Simulation summary

crystal; symmetry; case; functional; remark; surface energy [J/m2]
Sr4Pt2Au(10-11) surface; R-3m; film 8.8 angstroms in thickness; HSE; doubtful: it includes the strain energy of another functional's geometry; 0.5
FeCoAl2(110) surface; Fm-3m; film 8.0 angstroms in thickness; EAM (force field); -; 1.2
MoPtNi2(100) surface; I-4m2; film 7.3 angstroms in thickness; BEEF-vdW; doubtful: it includes the strain energy of another functional's geometry; 2.5
HfNi8; I4/mmm; (100) surface, 7.6 Å film; HISS; doubtful: it includes the strain energy of another functional's geometry; 1.5
TiTaNbIr(110) surface; F-43m; film 6.7 angstroms in thickness; r²SCAN; -; 2.6
IrAu2Zn5(100) surface; I4/mmm; film 4.0 angstroms in thickness; r²SCAN; doubtful: the cells may differ in a second way, such as a distortion that only some of them made, so their differences needn't come from the stated change; 1.0
ordered InP0.6As0.4(100) surface; C2; film 14.1 angstroms in thickness; HSE; doubtful: it includes the strain energy of another functional's geometry; 0.9
Ti4MoC4; I4/m; (100) surface, 6.8 Å film; MACE-MPA-0 (machine-learned potential); -; 2.6
Nb4Ru(110) surface; C2/m; film 12.7 angstroms in thickness; WC; doubtful: it includes the strain energy of another functional's geometry; 2.9
Zr2Ni4InGa; P-3m1; (10-10) surface, 3.6 Å film; GGA-PBEsol; -; 2.4
CoPtCu2(100) surface; I4/mmm; film 3.6 angstroms in thickness; EAM (force field); -; 2.3
Mg2RuIn; P63/mmc; (0001) surface, 12.5 Å film; GGA-PBEsol; -; 1.0
Ca2YZn3(110) surface; P4/mmm; film 7.6 angstroms in thickness; GGA-PBEsol; -; 0.9
InGaNAs; P3m1; (11-20) surface, 5.6 Å film; r²SCAN; -; 0.7
Pd2NiTe4(110) surface; C2/m; film 7.6 angstroms in thickness; r²SCAN; -; 0.4
Ni2In2Bi; P3m1; (11-20) surface, 6.6 Å film; MACE-MPA-0 (machine-learned potential); -; 0.7
NaCuZrTe3; Pnma; (100) surface, 7.4 Å film; MACE-MPA-0+D3(BJ) (machine-learned potential); -; 0.4
KTlSe3; Cmc21; (110) surface, 18.0 Å film; PBEsol+D3; doubtful: it includes the strain energy of another functional's geometry; 0.4
Cs6AlSb3; P21/m; (010) surface, 6.4 Å film; r2SCAN+rVV10; doubtful: it includes the strain energy of another functional's geometry; 0.3
MoNi2Cu; P4/mmm; (110) surface, 7.3 Å film; r²SCAN; -; 2.5
YZrHCl(11-20) surface; R3m; film 3.5 angstroms in thickness; GGA-PBEsol; -; 1.1
Sc4NiCu2Ga(11-20) surface; R-3m; film 11.4 angstroms in thickness; LDA; doubtful: it includes the strain energy of another functional's geometry; 1.5
Mn3Fe3Ni4(110) surface; P4/mmm; film 3.5 angstroms in thickness; HISS; doubtful: it includes the strain energy of another functional's geometry; 0.7
Ta2N(10-11) surface; P-31m; film 13.4 angstroms in thickness; HSE; doubtful: it includes the strain energy of another functional's geometry; 3.1